Compound	Symmetry	System	Method	Remark	Result
native O atom near the interface of amorphous SiO$_{2}$ on beta-Ga$_{2}$O$_{3}$($\bar{2}$01)	-	0.4 Å into the amorphous SiO2 from interface 1, total charge +1, reaction: O-H → H on another O, sought towards the channel's middle	r²SCAN + transition-state theory with a kT/h prefactor	one path at one site in one model; the reactants have a lower arrangement; not checked against measurements	lg(k$_{f}$/s⁻¹), ZPE-corrected, at 125 °C -0.1; lg(k$_{f}$/s⁻¹), ZPE-corrected, at 400 °C 5.4
Y,Gd-codoped m-HfO$_{2}$ (P21/c), 6.25% Y and 6.25% Gd per cation site, compensating V_O on 3.12% of O sites	-	stress-free, one quasi-random Hf28Y2Gd2O62 cell	HSE06 on r²SCAN+rVV10 geometries	not checked against measurements; 4f levels left out	E$_{HOMO}$ − E$_{HOMO}$(polar Pca2_1 phase), anion-aligned -0.01 eV; conduction-band-minimum shift from the polar Pca21 phase's value, anion-aligned -0.05 eV
wurtzite aluminum nitride	-	vacancy–B defect pair (v$_\text{N}$–B$_\text{Al}$), net spin 0 μB at charge +3 and 1 μB at charge +2	r2SCAN meta-GGA	such energies were too low in their lab check	E$_{em}$^vert (e⁻ capture, initial q = +3) 2.92 eV; vertical valence-band-to-defect transition energy, initial charge +3 1.99 eV
anatase titanium dioxide	-	Zn-on-Ti substitution, net spin 2 μB at charge +2 and 1 μB at charge +1	r2SCAN meta-GGA	the same atoms are lower as another defect; one charge would lose its carrier to a band; from an extrapolated curve; such barriers missed their lab check, and real ones can be far lower	height of the crossing point above the initial-state minimum in the configuration coordinate diagram, electron capture at q = +2 0.48 eV
homogeneous gas-phase protolytic reaction between MoClF$_{3}$ and HF producing MoF$_{4}$ and HCl	-	-	ωB97X-D3(BJ)	-	entropy of reaction at 298 K and 1 bar -1.6 J/(mol K); zero-point energy correction to the reaction enthalpy -5.7 kJ mol⁻¹
reactant complex of the gas-phase protolysis Ta((CH3)3CN)(N(CH3)2)3 + N2H4 → Ta((CH3)3CN)(N(CH3)2)2(NH2NH) + HN(CH3)2	-	singlet	PBE0-D3(BJ)//ωB97X-D3(BJ)	not checked against measurements	H$_{rel}$ (298 K, separated reactants as zero) -44.0 kJ mol⁻¹
α-cristobalite SiO$_{2}$(101) with a single-silanol density of 4.9 nm⁻²	-	band of the bend of OH bonded to Si (the higher in wavenumber of 2 such; one mode per cell) at the reacting site before the step O-Ru(C5H5)* + H2O → O-Ru(OH)* + CpH (earlier: RuCp2 binds at O-H and loses Cp as CpH), 1.6 nm² cell	rev-vdW-DF2	not checked against measurements	IR intensity per cell with the field normal to the surface 9.9 km/mol
alpha-gallium nitride	-	vacancy–Be defect pair (v$_\text{Ga}$–Be$_\text{Ga}$), charge -1, spin 3/2, about C1 symmetry	DD-PBE0 on HSE06 geometries	-	total spin population on the Be atoms 0.00 electrons; total spin population on the Ga atoms -0.03 electrons; total spin population on the N atoms 3.03 electrons
amorphous AlOF	-	ligand transfer F* + AlH(CH3)2 → H* + AlF(CH3)2, which hands H to a top Al atom (originally bonded to 4 F and 2 O), 1.39 nm² cell	HSE06-D3(BJ)//r²SCAN+rVV10	not checked against measurements; one site of one small amorphous model; the ligand ends on another atom; the starting site has a lower form	energy change from the most tightly bound state found to the separated products 2.25 eV
Al on free-standing pristine 1L 1H-WSe$_{2}$ under +4% biaxial strain (tensile)	-	-	r²SCAN+rVV10	this method missed its lab check; at its deepest site the atom has taken the place of one W, which it pushed off	binding energy at the most stable site, relative to the free atom (positive = bound) 1.71 eV; relative energy of the deepest site (zero: Al atom in its bulk) 2.02 eV
Cl diffusion along the Σ13 (431)[-111] symmetric tilt grain boundary in fcc Cu	-	-	DFT (PBEsol)	the same calculation in r2SCAN missed its lab check; may depend on the cell's width	activation energy in the easiest direction minus the bulk value -0.23 eV; activation enthalpy of s·δ·D$_{gb}$ relative to volume diffusion, lowest-energy direction -1.35 eV
gas-phase ion-pair formation e⁻ + GaMe2(iPr-amd) → GaMe(iPr-amd)⁺ + CH3⁻ + e⁻	-	iPr-amd: N,N'-diisopropylacetamidinato	r²SCAN-D4//ωB97X-D3(BJ)	not checked against measurements	thermochemical threshold at 0 K 8.31 eV
(0001) surface of β-Si$_{3}$N$_{4}$ with NH$_{2}$ and NH coverages of 6.0 and 6.0 nm⁻²	-	C atom (in a molecule with no bond to the surface; bonded to 3 H and Hf) of intact adsorbed Hf(MeCp)2Me(OMe), coverage 0.67 per nm²	r²SCAN+rVV10	-	bond distance R(C–H) 1.09 Å; bond distance R(C–Hf) 2.25 Å; height relative to the topmost heavy atom of the surface before adsorption 6.2 Å
H-passivated Si$_{0.5}$Ge$_{0.5}$(100)-2×1 surface with one H atom per dimer atom	-	band of the antisymmetric C-H stretch of CH3 bonded to N (the lower in wavenumber of 2 such; 5 modes per cell) at the reacting site after the step Si-H* + Hf(NEtMe)4 → Si-Hf(NEtMe)3* + HNEtMe, 1.2 nm² cell	r²SCAN+rVV10	one random arrangement of the alloy; the product may have lower forms	average interatomic distance in the bonds that stretch 1.100 Å; longitudinal Cartesian force constant between the bonded atoms 27.7 eV/Å²
amorphous InGaZnO$_{4}$	-	O atom (bonded to 1 In, 1 Ga and 1 Zn; 3.34 Å from the defect) at an O vacancy holding one H (charge -1; as H on metal; the missing O was bonded to 1 In, 1 Ga and 1 Zn; nearest metals Ga at 1.7 Å, Zn at 1.7 Å, In at 2.4 Å, Ga at 2.6 Å and In at 2.9 Å)	HSE06 on r²SCAN geometries	such values missed their lab check; a learned potential made the glass; it may ionize in a larger cell; metals trap two of the electrons, and in HSE06 such forms are almost never as stable as charge +1; the sign means little, as η is near 1	electric quadrupole coupling constant C_Q of the O-17 nucleus 3.01 MHz
hydroxylated MgO(111), with 13.1 bridging OH per nm²	-	reaction O-H* + SiH3(NiPr2) → O-SiH3* + HNiPr2 (first ligand exchange), 0.91 nm² cell	HSE06-D3(BJ)//r²SCAN+rVV10	r2SCAN+rVV10 missed its lab check on barriers; a higher saddle may lie on the way; a lower path may exist	activation energy from the adsorbed state 0.76 eV; ΔE$_{TS}$ (vs. separated reactants) 0.03 eV; E$_{a}$,rev (from adsorbed products) 1.94 eV; overall E$_{a}$ (max. rise from any state to a later state, incl. desorption) 0.76 eV
beta-gallium oxide	-	O–H defect pair (O$_\text{i}$–H$_\text{i}$), net spin 1 μB at charge 0 and 0 μB at charge -1, in a metastable form at charge 0	r2SCAN meta-GGA	one charge is never the lowest (negative U); such values missed their lab check	effective vibrational energy ħΩ of the charge 0 state along the 0/-1 configuration coordinate 22 meV; Franck–Condon relaxation energy in charge state -1 after a vertical transition from charge state 0 2.11 eV; S$_{HR}$ in charge state -1, from the geometry of charge state 0 58; effective vibrational energy ħΩ of the charge -1 state along the 0/-1 configuration coordinate 33 meV
substitutional Mo on the Al site of the Σ9(221)[1$\bar{1}$0] symmetric tilt grain boundary in CsCl-type NiAl	-	1.35 solute atoms per nm²	r2SCAN meta-GGA	not checked against measurements; a lower structure may exist	segregation energy from the same sort of site in bulk NiAl (negative if bound) at the most stable site -0.92 eV
a-InGaZnO (In:Ga:Zn = 2:1:2)	-	O atom (bonded to 1 In and 2 Zn; 3.96 Å from the defect) at interstitial H (charge -1; as a hydroxyl; nearest metals Zn at 2.4 Å, In at 2.5 Å, Zn at 2.7 Å, In at 2.9 Å and In at 3.0 Å)	r2SCAN meta-GGA	not checked against measurements; a learned potential made the glass; it may ionize in a larger cell; metals trap two of the electrons, and in HSE06 such forms are almost never as stable as charge +1; without the cell's charged background, about 0.2 eV higher per unit of positive charge; with the core hole its sign may differ	initial-state ΔBE(O 1s) vs. the O mean in the defect-free film -0.40 eV; initial-state oxygen 1s core-electron binding energy minus that of the same atom without the defect 0.05 eV
silicon-I	-	Ni–In defect pair (Ni$_\text{i}$–In$_\text{Si}$), net spin 1 μB at charge 0 and 0 μB at charge -1, in a metastable form at charge -1	HISS	such values missed their lab check	free-to-bound emission linewidth at 0 K (electron capture in charge state 0) 0.12 eV; PL band width W(0 K) for hole capture by the -1 state 0.12 eV
O out-diffusion at the (0001) face of ferromagnetic cobalt	-	the most weakly bound atom of an adsorbed layer of 4.2 O atoms/nm² (2 per cell), with the others left on the surface, from its most stable site 2.15 to 4.3 Å deep to that up to 2.15 Å deep	rev-vdW-DF2 + harmonic transition-state theory	not checked against measurements; a lower route may have been missed	decadic logarithm of the 200 °C rate coefficient in s⁻¹ -2.1; decadic logarithm of the 300 °C rate coefficient in s⁻¹ 0.5; decadic logarithm of the 400 °C rate coefficient in s⁻¹ 2.4
gaseous Ni(allyl)	-	name: (allyl)nickel	binary-encounter-Bethe (BEB) theory on Hartree-Fock orbitals with an ωB97M-V threshold	not checked against measurements; its ionization threshold is unsure	peak position of the electron-impact ionization cross section 82 eV
cubic indium phosphide	F$\bar{4}$3m	vacancy–Be defect pair (v$_\text{P}$–Be$_\text{In}$), charge 0, Cs symmetry, local vibrational mode: the 7th highest of 9, in a phonon gap	r2SCAN meta-GGA	its lab check passed, but had no case like this	vibrational frequency in the harmonic approximation 255 cm-1
gaseous WCl5(SMe2)	-	name: pentachloro(dimethyl sulfide)tungsten	binary-encounter-Bethe (BEB) theory on G0W0 levels//ωB97X-D3(BJ)	not checked against measurements	ionization rate constant K$_{iz}$ for Maxwellian electrons at T$_{e}$ = 2 eV 8.5e-16 m³/s; ionization rate constant K$_{iz}$ for Maxwellian electrons at T$_{e}$ = 3 eV 7.2e-15 m³/s; ionization rate constant K$_{iz}$ for Maxwellian electrons at T$_{e}$ = 5 eV 4.7e-14 m³/s; ionization rate constant K$_{iz}$ for Maxwellian electrons at T$_{e}$ = 10 eV 2.4e-13 m³/s